Zr (P63/mmc), dissolved W by RPBE on r2SCAN geometries (remark: the same calculation in r2SCAN missed its lab check on differences between solutes) => equilibrium vacancy-mechanism diffusion activation energy Q, measured from its lowest-energy site 2.69 eV
Ir (Fm-3m), dissolved Fe by optB86b-vdW on r2SCAN geometries (remark: the same calculation in r2SCAN missed its lab check on differences between solutes) => equilibrium vacancy-mechanism diffusion activation energy Q, measured from its lowest-energy site 4.15 eV
Nb (Im-3m), Ti in solid solution by PBEsol on r2SCAN geometries (remark: the same calculation in r2SCAN missed its lab check on differences between solutes) => equilibrium vacancy-mechanism diffusion activation energy Q, measured from its lowest-energy site 3.31 eV
Os (P63/mmc), Ru in solid solution by optB86b-vdW on r2SCAN geometries (remark: the same calculation in r2SCAN missed its lab check on differences between solutes) => equilibrium vacancy-mechanism diffusion activation energy Q, measured from its lowest-energy site 6.36 eV
Cu (Fm-3m), Ni in solid solution by PBEsol on r2SCAN geometries (remark: the same calculation in r2SCAN missed its lab check on differences between solutes) => equilibrium vacancy-mechanism diffusion activation energy Q, measured from its lowest-energy site 2.43 eV
Mo (Im-3m), Fe in solid solution by optB86b-vdW on r2SCAN geometries (remark: the same calculation in r2SCAN missed its lab check on differences between solutes) => equilibrium vacancy-mechanism diffusion activation energy Q, measured from its lowest-energy site 3.88 eV
Ta (Im-3m), Mo in solid solution by optB86b-vdW on r2SCAN geometries (remark: the same calculation in r2SCAN missed its lab check on differences between solutes) => equilibrium vacancy-mechanism diffusion activation energy Q, measured from its lowest-energy site 4.38 eV
Re (P63/mmc), Cu in solid solution by PBEsol on r2SCAN geometries (remark: the same calculation in r2SCAN missed its lab check on differences between solutes) => equilibrium vacancy-mechanism diffusion activation energy Q, measured from its lowest-energy site 5.16 eV
Rh (Fm-3m), Si in solid solution by RPBE on r2SCAN geometries (remark: the same calculation in r2SCAN missed its lab check on differences between solutes) => equilibrium vacancy-mechanism diffusion activation energy Q, measured from its lowest-energy site 2.63 eV
W (Pm-3n), Ru in solid solution by optB86b-vdW on r2SCAN geometries (remark: the same calculation in r2SCAN missed its lab check on differences between solutes) => equilibrium vacancy-mechanism diffusion activation energy Q, measured from its lowest-energy site 6.40 eV
Hf (P63/mmc), Ru in solid solution by r²SCAN (remark: this method missed its lab check on differences between solutes) => equilibrium vacancy-mechanism diffusion activation energy Q, measured from its lowest-energy site 3.21 eV
Ru (P63/mmc), dissolved Hf by optB86b-vdW on r2SCAN geometries (remark: the same calculation in r2SCAN missed its lab check on differences between solutes) => equilibrium vacancy-mechanism diffusion activation energy Q, measured from its lowest-energy site 4.79 eV